Simulation summary

With rSCAN, we obtain for MgPd2Pt in P4/mmm an average DOS within approximately ±0.2 eV of the Fermi level of 0.942 states/eV per atom and an avg. Fermi velocity vF of 3.844 10⁵ m/s.
Calculations on Au2SiTe3 in Cmc21 with HSE06+D3(BJ) yield a volume of 27.8 A^3/atom.